compound & space group & case & functional & remark & result \\
\hline
Ta$_2$Hf$_3$S$_6$Se$_4$ & P3m1 & -1.2% equibiaxial strain in (0001) & PBE+D3(BJ) & - & lattice parameter a 3.501 Å; lattice parameter c 29.56 Å; crystallographic density D$_x$ 7.439 g/cm³; average nearest-neighbour interatomic distance 2.537 Å; shortest S–neighbor distance in the first coordination shell 2.489 Å; longest S–X distance (X = first-shell neighbor) 2.508 Å \\
InH$_2$Cl & P6/mmm & - & DFT-PBE & - & V/N 15.6 Å³ per atom \\
B33 ZrCu & - & - & DFT (LDA) & doubtful & mean Fermi velocity ⟨v$_F$⟩ 2.419 10⁵ m/s \\
SnSi$_5$C$_6$ & Cm & under biaxial strain of -3% in the (001) plane, other dimensions fixed & DFT-PBE & - & computed minimum direct band gap 1.492 eV \\
ScGaN2 & R-3m & on the lattice of ScInN2 & DFT-HSE06 & - & computed band-gap energy 2.59 eV \\
Ru$_3$PdSi$_4$ & Amm2 & - & MACE-MPA-0 (machine-learned potential) & - & incompressibility 168 GPa \\
Mn$_2$K$_2$RbF$_7$ & I4/mmm & - & PBE+U & - & net magnetic moment μ 0.00 μB per atom \\
ZrSrO$_3$ & Pm$\bar{3}$m & at the lattice parameters of SrRuO$_3$ & HSEsol & - & computed minimum direct band gap 5.194 eV \\
CdBaC$_2$O$_6$ & R$\bar{3}$m & - & PBEsol+D3(BJ) & - & hole effective mass (harmonic mean over directions) 1.927 m₀ \\
SnSiO$_4$ & C222$_1$ & +1% equibiaxial strain in (001) & DFT-PBEsol & - & V/N 16.4 Å³ per atom \\
PtHfSe$_4$ & C2/m & +3.6% equibiaxial strain in (100) & PBE+D3(BJ) & - & longest Se–X distance (X = first-shell neighbor) 2.694 Å; strain component in the direction normal to (100) -3.757 % \\
TeMoO$_6$ & P2$_1$/m & - & rev-vdW-DF2 & - & V/N 12.5 Å³ per atom \\